DFT results

Sn₂Ni₂Cu₃Ag (No. 160), pressurized to 5 GPa | GGA-PBE | DOS within ~0.2 eV of E_F 0.395 states/eV per atom
Ti4Ru5Ni (P4/mmm) | GGA-PBE | DOS within ~0.2 eV of E_F 0.745 states/eV per atom | spin polarization near the Fermi level -12.97 %
MoWO₅ (No. 38) | GGA-PBE | DOS within ~0.2 eV of E_F 0.304 states/eV per atom
GaSi₃ (No. 225) | LDA (remark: doubtful) | DOS within ~0.2 eV of E_F 0.471 states/eV per atom | average Fermi velocity 12.63 10⁵ m/s
LaFe2Ge2 (I4/mmm) | GGA-PBE | DOS within ~0.2 eV of E_F 0.853 states/eV per atom | ħω_p (directional average) 3.134 eV | unscreened plasma energy in the basal plane 2.405 eV | Drude plasma frequency for light polarized along c 4.230 eV | orientationally averaged ρλ figure of merit 16.11 10⁻¹⁶ Ω m² | product of resistivity and electron mean free path in the ab plane 25.61 10⁻¹⁶ Ω m²
InAg₂Mg (No. 225), uniaxial [111] strain of -1.5% | GGA-PBEsol (remark: doubtful: the k-mesh, or the interpolation on it, may be too coarse) | DOS within ~0.2 eV of E_F 0.202 states/eV per atom | average Fermi velocity 14.16 10⁵ m/s
1T-TaSe₂ (No. 164), biaxial ε_∥ = -1.5%, (0001) plane | r2SCAN+rVV10 | DOS within ~0.2 eV of E_F 0.472 states/eV per atom | average Fermi velocity 5.654 10⁵ m/s | ΔE vs. the undeformed cell 5.541 meV/atom | mean in-plane stress (negative in compression) -2.711 GPa
Cd₄CuAs₃ (No. 187), pressurized to 1 GPa | GGA-PBE | DOS within ~0.2 eV of E_F 0.329 states/eV per atom